First-principles data

RhCl3* on Rh(100)
functional: r²SCAN+rVV10//rev-vdW-DF2
remark: the same calculation in rev-vdW-DF2 missed its lab check on binding energies; a pose with a barely broken bond is lower; some starts fell apart, so it may be short-lived
Gibbs free energy change on adsorption (harmonic) at 200 °C and 10 Pa: -4.13 eV
Gibbs free energy change on adsorption (harmonic) at 300 °C and 10 Pa: -3.84 eV
Gibbs free energy change on adsorption (harmonic) at 400 °C and 10 Pa: -3.54 eV

Al(C2H5)3 adsorbate on the Al/Ru-terminated RuAl(110) facet
functional: r²SCAN+rVV10//rev-vdW-DF2
remark: the same calculation in rev-vdW-DF2 missed its lab check on binding energies; the slab's lower magnetic state isn't used
Gibbs free energy change on adsorption (harmonic) at 200 °C and 10 Pa: -1.28 eV
Gibbs free energy change on adsorption (harmonic) at 300 °C and 10 Pa: -0.96 eV
Gibbs free energy change on adsorption (harmonic) at 400 °C and 10 Pa: -0.64 eV